Calculated properties

tetragonal AlTiN<sub>2</sub> in #141, ruthenium diffusion by exchange with a vacancy, ordered compound, not a random alloy, X_N–V_N pair (X = migrating atom) | PBEsol on r²SCAN geometries (remark: not checked against measurements; a lower path may be missing; activation energies built on it missed their lab check) | 3D migration barrier: 3.48 eV | E<sub>saddle</sub>,max (solute hops) − E<sub>min</sub> (solute–vacancy pair): 3.48 eV
I2 adsorbate on the Si termination of hexagonal MoSi<sub>2</sub>(10-11) | detailed balance with unit sticking on optB88-vdW//rev-vdW-DF2 (remark: the same calculation in rev-vdW-DF2 missed its lab check on binding energies; some starts fell apart, so it may be short-lived) | log10 of the desorption rate constant in s⁻¹ at 200 °C: 5.5 | log10 of the desorption rate constant in s⁻¹ at 300 °C: 7.2 | log10 of the desorption rate constant in s⁻¹ at 400 °C: 8.4
gas-phase ion-pair formation e⁻ + nPrCOOH → CH2C(O)OH⁻ + C2H5⁺ + e⁻, parent molecule: butyric acid | r²SCAN-D4//ωB97X-D3(BJ) (remark: not checked against measurements) | thermodynamic threshold energy at 0 K: 9.90 eV
fluorinated monoclinic ZrO2(-111), with 18.0 F per nm², etch step HF(g) → F (on 1 Zr) + H (on 1 O) (HF splitting its H-F bond, starting over Zr and O), 1.33 nm² slab model | r²SCAN+rVV10 (remark: a surface atom is also pulled from its site; the product has a lower form; the surface is metastable, as it has a lower form; charges from the smooth valence density) | combined Bader charge of the atoms originally in the gas phase, with the products still adsorbed: 0.08 e
AlN (amorphous), one Ar atom, transition state at the bottleneck of one cell, ring of 5 Al and 5 N atoms, centered 1.44 Å from the nearest atom of the unperturbed glass, shortest Ar–Al distance 2.21 Å | r²SCAN+rVV10 (remark: a learned potential made the glass; bonds of the glass change; a lower path may be missing) | highest harmonic frequency of the guest (host atoms fixed): 390 cm-1 | rigid-host harmonic frequency ω of guest mode 2 (in descending order of frequency): 190 cm-1
6-layer stack of H-MoTe2 in AbA BcB AbA BcB AbA BcB stacking, stacking sequence read from the bottom up, capital letters denote anions | rev-vdW-DF2 (remark: not checked against measurements) | in-plane lattice parameter a constrained to the monolayer value: 3.523 Å | interlayer binding energy per interface: 22.84 meV/Å² | electrostatic potential offset between vacuum plateaus (top minus bottom): -58.3 mV | vertical 2D polarization (up is positive): -0.516 pC/m
adsorbate-free Ir (111) facet, surface Ir atom (bonded to 9 Ir, and to O of the adsorbate; level with the adsorbate-free surface's top heavy atom; one of 4 alike) beside reacted RuO4 (split into O3Ru (on Ir) and O (on Ir)), surface coverage 0.98 nm⁻² | RPBE ΔSCF on r²SCAN+rVV10 geometries (remark: its lab check passed, but had no case like this; other products may be lower) | E<sub>B</sub>(Ir 4f7/2) (E<sub>F</sub> = 0, calibrated to one experimental line): 60.69 eV | Ir 4f7/2 binding energy shift relative to the substrate peak: -0.12 eV
α-quartz silicon(IV) oxide in #154, sodium interstitial (Na<sub>i</sub>), charge state +1 | r2SCAN (remark: such values missed their lab check; the frozen core may make Si's shifts 10 to 20% too large) | average change in silicon 2p binding energy from its perfect-crystal value for 2 atoms 2.8 Å from the defect center (initial-state approximation): 1.05 eV | average change in silicon 2p binding energy from its perfect-crystal value for 2 atoms 2.9 Å from the defect center (initial-state approximation): 1.13 eV | average change in silicon 2p binding energy from its perfect-crystal value for 2 atoms 3.4 Å from the defect center (initial-state approximation): 0.95 eV
free pair of neutral selenium and tungsten atoms, minimum-energy electronic state among those found | scalar-relativistic r²SCAN | gap from the lowest to the next electron configuration found with the atoms 0.35 Å apart: 0.45 eV | gap from the lowest to the next electron configuration found with the atoms 0.4 Å apart: 0.32 eV | gap from the lowest to the next electron configuration found with the atoms 0.45 Å apart: 0.01 eV | gap from the lowest to the next electron configuration found with the atoms 0.5 Å apart: 0.34 eV | gap from the lowest to the next electron configuration found with the atoms 1.2 Å apart: 0.69 eV | gap from the lowest to the next electron configuration found with the atoms 1.3 Å apart: 0.37 eV
gas-phase reaction WOCl4(PH3) → WOCl4 + PH3 | a collision-limit estimate on ωB97M-V//PBE0-D3(BJ) (remark: not checked against measurements; at the collision or kT/h limit) | upper bound on log10(k∞/s⁻¹) at 200 °C: 13.0
monoclinic hafnium dioxide, carbon-for-oxygen substitution paired with a hydrogen interstitial (C<sub>O</sub>–H<sub>i</sub>), O site with 4 Hf ligands, mean bond length 2.20 Å, net spin moment 1 μB when the charge is 0 and 0 μB when it is -1, metastable geometry at charge 0 | DD-r²SCAN (remark: one charge is never the lowest (negative U); such values missed their lab check) | vertical PL energy, conduction band electron captured by the defect at q = 0: 2.34 eV | vertical electron photoionization energy of the defect in charge state -1: 4.52 eV
the first transition state in the aqueous cleavage of the Si-O bond of Si(CH3)3-OSi(OH)3 (a cluster model of a silylated oxide or low-k film) by NH2O⁻, 3 further explicit waters, etchant at 1 mol/L, associative path; at this point: Si-O forms | ωB97M-V/SMD//B3LYP-D4 | Wiberg bond order between the central Si and the leaving O: 0.58 | net atomic charge of the silicon centre from intrinsic atomic orbitals: 1.53 e | IAO charge on the leaving O: -1.01 e | Wiberg index for the partially formed Si-O bond: 0.13
O vacancy near the amorphous Al<sub>2</sub>O<sub>3</sub>/amorphous InGaZnO<sub>4</sub> interface, distance to interface 2 = 1.4 Å, in a-Al<sub>2</sub>O<sub>3</sub>, Al coordination number 3, E<sub>F</sub> − E<sub>VBM</sub>(a-InGaZnO<sub>4</sub>) = 0, μ from the O<sub>2</sub> molecule | HISS (remark: one site in one model; a nearby site is lower; a lower state of another sort isn't counted; not converged with the cell's size; a lower structure may be missing; not checked against measurements) | formation energy for a defect charge of +2: -1.32 eV
β-Si<sub>3</sub>N<sub>4</sub>(0001) with NH<sub>2</sub> and NH coverages of 6.0 and 6.0 nm⁻², band of the Si-Cl stretch of Cl bonded to Si (mixed with the torsion of NH2 bonded to Si; skeletal bend at Si bonded to two C, Cl and N; one mode per cell) at the reacting site after the step N-H* + SiMe3Cl → N-SiMe2Cl* + CH4, A<sub>cell</sub> = 1.5 nm² | r²SCAN+rVV10 (remark: such values missed their lab check in r2SCAN+rVV10; the product may have lower forms; less sure, as it couples to atoms that were held) | harmonic frequency ω: 460 cm-1 | harmonic frequency with H replaced by D: 439 cm-1
4H-carborundum in #186, chlorine-for-carbon substitution paired with a hydrogen interstitial (Cl<sub>C</sub>–H<sub>i</sub>), 4H structure, charge state +2, at the carbon site coordinated by 4 silicon atoms at 1.89 Å | r2SCAN (remark: such values missed their lab check) | initial-state C 1s core-level binding energy shift relative to the pristine crystal, averaged over 2 atoms at 1.9 Å from the defect center (lower value of 2 inequivalent site types at that distance): 0.63 eV | initial-state C 1s core-level binding energy shift relative to the pristine crystal for an atom 1.9 Å from the defect center (higher value of 2 inequivalent site types at that distance): 0.81 eV | C 1s binding energy shift from the defect-free crystal in the initial-state approximation, for one atom 3.6 Å from the defect centre (lower value of 2 site types at this distance): 0.35 eV | C 1s BE(defective) − BE(pristine), initial state only, 2-atom mean for the higher-valued of 2 kinds of site at 3.6 Å from the defect centre: 0.53 eV | average change in carbon 1s binding energy from its perfect-crystal value for 4 atoms 3.7 Å from the defect center (initial-state approximation): 0.99 eV | C 1s XPS binding energy shift from the pristine host (initial-state approximation, one atom 4.8 Å away from the defect center): 0.99 eV
δ-Pd2Al3 in P-3m1 | rev-vdW-DF2 | minimum Al-Al distance: 2.869 Å | shortest Al-Pd interatomic distance: 2.529 Å | minimum Pd-Pd distance: 2.943 Å
adsorbed C2 on Co/Si-terminated CoSi(100) | rev-vdW-DF2 (remark: this method missed its lab check) | formation energy with CH<sub>4</sub>(g) and H<sub>2</sub>(g) as reference states: 3.94 eV
an isolated pair of neutral Co and Ta atoms, lowest electronic state found, head-on collision, by centre-of-mass energy | scalar-relativistic r²SCAN (remark: not checked against measurements; r2SCAN's free Co atom has a configuration that isn't the lowest in CCSD(T); lacks spin-orbit coupling, which matters here) | classical turning point at 1 eV: 1.586 Å | classical turning point at 3 eV: 1.529 Å | classical turning point at 10 eV: 1.409 Å | classical turning point at 30 eV: 1.250 Å | classical turning point at 100 eV: 1.039 Å
B-tantalum(V) oxide in #15, selenium-for-oxygen substitution (SeO), Wyckoff position 8f, coordinated by 2 Ta at 1.92 Å on average | DD-RSH-CAM (remark: an unsure finite-size correction) | transition level ε(+6/+4) measured from the VBM: 2.64 eV | transition level ε(+6/+4) measured down from the CBM: 3.01 eV
2-atom Ir cluster adsorbed on Cl-passivated Si(100)-2×1, one Cl bonded to every dimer atom, lowest-energy structure found, surface reactions included | rev-vdW-DF2 (remark: the same calculation in r2SCAN+rVV10 missed its lab check; may include a change of the surface itself; an atom lies within the surface; it reacts with the surface, and a lower structure may well be missing) | formation energy per atom with respect to bulk metal: 1.26 eV | cohesive energy per atom of the adsorbed cluster, including its bonding to the surface, vs. free atoms (positive = bound): 6.45 eV
180° DW on (21-30) in wurtzite-type Al<sub>0.954</sub>Sc<sub>0.046</sub>N, IDB* structure, kink-kink separation 2.5 cells, kink-mediated wall motion using the existing kinks, one random occupation of 216 sites | r²SCAN+rVV10 | single-domain lattice constant a: 3.124 Å | single-domain lattice constant c: 4.984 Å
the second intermediate in the aqueous cleavage of the Ge-Si bond of GeH3-SiH3 (a cluster model of SiGe) by F⁻, 3 further explicit waters, etchant at 1 mol/L, direct path with no adduct; at this point: with the bond broken and a new group on the center | B3LYP-D4/C-PCM | length of the Ge–Si bond to the leaving group: 4.537 Å
(0001) face of GaN with three quarters of its outermost gallium atoms bound to OH and the remainder to H<sub>2</sub>O, surface N atom (bonded to 4 Ga; 2.5 Å below the surface's top heavy atom; one of 12 alike) | HSE06 ΔSCF on r²SCAN+rVV10 geometries (remark: its lab check passed, but had no case like this; the slab has an unscreened polarization field; the surface is metastable, as it has a lower form) | vacuum-referenced N 1s core-level binding energy calibrated against one experimental peak: 402.39 eV
monoclinic Al<sub>7</sub>InN<sub>8</sub> in #8, calcium-for-indium substitution (CaIn), alloy with ordered site occupancies | DD-RSH-CAM | d<sub>min</sub>(Ca–N), q = +2: 2.13 Å | off-centre displacement of the Ca atom at charge +2: 0.11 Å | d<sub>min</sub>(Ca–N), q = +1: 2.16 Å | off-centre displacement of the Ca atom at charge +1: 0.15 Å | d<sub>min</sub>(Ca–N), q = 0: 2.16 Å | off-centre displacement of the Ca atom at charge 0: 0.12 Å
gas-phase reaction Ir(allyl)(CO)3 → Ir(CO)3 + allyl | r²SCAN-D4//PBE0-D3(BJ) (remark: not checked against measurements) | bond-breaking enthalpy at 298 K: 245.6 kJ mol⁻¹
gaseous GeBr2, name: dibromogermylene | PBE0-D3(BJ)//ωB97X-D3(BJ) (remark: not checked against measurements) | ionization energy (adiabatic): 9.53 eV | vertical electron affinity (VEA): 1.40 eV | electron affinity E(optimized neutral) − E(optimized anion): 1.65 eV | anion VDE: 1.82 eV
dissociation of adsorbed SiClN(CH<sub>3</sub>)<sub>2</sub> into adsorbed SiN(CH<sub>3</sub>)<sub>2</sub> and an adsorbed Cl atom on Si-terminated IrSi(011) (axes b < a < c) | RPBE//rev-vdW-DF2 (remark: not checked against measurements) | energy change of the surface reaction, each species adsorbed on its own: 0.37 eV
gas-phase ion-pair formation e⁻ + Zr(CH2tBu)Cl3 → ZrCl3⁻ + CH2tBu⁺ (rearranged) + e⁻ | r²SCAN-D4//ωB97X-D3(BJ) (remark: not checked against measurements; a ground state's spin is unsure) | thermodynamic threshold energy at 0 K: 7.91 eV
one He atom on free-standing graphene with a six-atom hole (one ring) | r²SCAN+rVV10 (remark: r2SCAN+rVV10 missed its lab check on the few such cases measured) | transition-state energy E<sub>TS</sub> for crossing the membrane, relative to the free gas: 0.11 eV | physisorption energy (negative if bound): -0.010 eV | E<sub>a</sub> for membrane permeation (from the physisorbed state): 0.121 eV
the aqueous equilibrium [Fe(H2O)6]³⁺ + C4H4O4²⁻ ⇌ [Fe(C4H5O4)(OH)(H2O)4]⁺ + H2O, ligand, in any protonation state: succinate | r²SCAN-D4/SMD//B3LYP-D4 with 12 explicit outer waters (remark: the same calculation in ωB97M-V/SMD missed its lab check; the method's mean absolute error on like measurements is 1.9 log units) | log stability constant (log₁₀ K) at 25 °C: 6.0
tetragonal zirconium(IV) silicate in #141, oxygen–zirconium divacancy (VO–VZr), ground-state configuration in each charge state | DD-r²SCAN (remark: not checked against measurements) | relaxation volume ΔV<sub>rel</sub> of the 0 charge state: 5.1 Å3 | slope of the defect formation energy versus biaxial strain in the (001) plane (tensile positive) for charge state 0: -25 meV/% | minimum ∂E<sub>form</sub>/∂ε over orientations, uniaxial tension along [100] with lateral relaxation, charge state 0: -125 meV/% | rate of change of the formation energy with uniaxial-stress tensile strain along [100], q = 0, highest value over orientations: 101 meV/%
O vacancy near the interface of Hf<sub>0.5</sub>Zr<sub>0.5</sub>O<sub>2</sub>/SiO<sub>2</sub> on Si(001), 1.8 Å into the amorphous Hf0.5Zr0.5O2 from interface 3, the second interface of SiO2 with Hf0.5Zr0.5O2, at a site bonded to 1 Hf + 1 Si | HSE06 (remark: one site in one model) | net spin moment, q = 0: 0.00 Bohr magnetons | min. Si-Hf distance across vacancy (charge state 0): 2.73 Å